Simulation summary

With r2SCAN, we obtain for an In atom (bonded to 6 O; 3.55 Å from the defect) at an O vacancy holding one H (charge -1; as H on metal; the missing O was bonded to 2 In, 1 Ga and 1 Zn; nearest metals Ga at 1.8 Å, Zn at 1.9 Å, In at 2.3 Å, In at 3.5 Å and In at 3.6 Å) in amorphous InGaZnO4 cooled from the melt at 270 K/ps (remark: not checked against measurements; a learned potential made the glass; metals trap two of the electrons, and in HSE06 such forms are almost never as stable as charge +1; includes a lasting rearrangement of the glass; without the cell's charged background, about 0.2 eV higher per unit of positive charge; with the core hole its sign may differ) an initial-state In 1s core-level shift (CLS) from the mean In binding energy in the defect-free film of 0.06 eV and an initial-state indium 1s core-electron binding energy minus that of the same atom without the defect of 0.24 eV.